Crystal, Symmetry, Functional, Result, measured
Ti2WMoSi4, Pmm2, PET-MAD-S 1.6 (machine-learned potential), mean atomic volume 14.5 Å^3/atom, -
B2 cesium bromide, -, PBE+D3(BJ), computed bandgap energy 4.69 eV, band gap = 7.3 eV